rev-vdW-DF2 predicts that BH2N(CH3)2 adsorbed on Mo(110) (remark: this method missed its lab check on binding energies) has a harmonic free energy of adsorption at 10 Pa (200 °C) of -1.17 eV, a harmonic free energy of adsorption at 10 Pa (300 °C) of -0.89 eV and a harmonic free energy of adsorption at 10 Pa (400 °C) of -0.61 eV.
r2SCAN+rVV10//rev-vdW-DF2 gives CH3OH* on Si-terminated C54-TiSi2(111) (remark: the same calculation in rev-vdW-DF2 missed its lab check on binding energies) a harmonic free energy of adsorption at 10 Pa (200 °C) of 0.65 eV, a harmonic free energy of adsorption at 10 Pa (300 °C) of 0.89 eV and a harmonic free energy of adsorption at 10 Pa (400 °C) of 1.12 eV.
r2SCAN+rVV10//rev-vdW-DF2 gives CH3F on Ru(0001) (remark: the same calculation in rev-vdW-DF2 missed its lab check on binding energies) a harmonic free energy of adsorption at 10 Pa (200 °C) of 0.61 eV, a harmonic free energy of adsorption at 10 Pa (300 °C) of 0.80 eV and a harmonic free energy of adsorption at 10 Pa (400 °C) of 1.00 eV.
RPBE//rev-vdW-DF2 gives F* on Si-terminated CoSi2(111) (* = surface-bound atom) (remark: the same calculation in rev-vdW-DF2 missed its lab check on binding energies) a harmonic free energy of adsorption at 10 Pa (200 °C) of -3.52 eV, a harmonic free energy of adsorption at 10 Pa (300 °C) of -3.31 eV and a harmonic free energy of adsorption at 10 Pa (400 °C) of -3.11 eV.